First-principles data

With r2SCAN, of the electrons alone, at long wavelengths, we obtain for BiAl(BO3)2 [C2] a linear birefringence of 0.146 and an optical index n of 1.724.